Crystal	Space group	Method	Result
hexagonal GaPtHf	P-62c	r2SCAN meta-GGA	volume-normalised absorption cross-section of a small spherical particle in water over 400–700 nm 11 μm²/μm³; volume-normalised absorption cross-section of a small spherical particle in water over 700–1350 nm 3.0 μm²/μm³
TiCo3Zn2	Cmmm	r2SCAN meta-GGA	electronic DOS at the Fermi energy 0.29 per eV per atom